DFT results

Calculations on tetragonal La3Cr2N6 in No. 139 with PBE yield a bulk modulus of 158 GPa.

Calculations on MgFeGe in P4/nmm with r2SCAN yield a bulk modulus of 86 GPa.

Calculations on Th2Ti2Sn2O3 in I4/mmm with r2SCAN yield a bulk modulus of 119 GPa.

With PBE, we obtain for rhombohedral Ti5Sb2S3 in No. 166 a bulk modulus of 115 GPa.

Calculations on BeW3N6 in Pm with r2SCAN yield a bulk modulus of 327 GPa.

With r2SCAN, we obtain for tetragonal CeRu2Si2 in No. 139 a bulk modulus of 138 GPa.

With r²SCAN+rVV10, we obtain for TlCuHfTe3 in Cmcm a bulk modulus of 38 GPa.

With PBE, we obtain for cubic LaCoSi in No. 198 a bulk modulus of 92 GPa.

With r2SCAN, we obtain for hexagonal LuFe4B in No. 191 a bulk modulus of 162 GPa.

With r2SCAN, we obtain for monoclinic CoPdSb4 in No. 10 a bulk modulus of 100 GPa.

Calculations on hexagonal CuNbS2 in No. 187 with r2SCAN yield a bulk modulus of 109 GPa.

With r2SCAN, we obtain for GdPS in Pnma a bulk modulus of 89 GPa.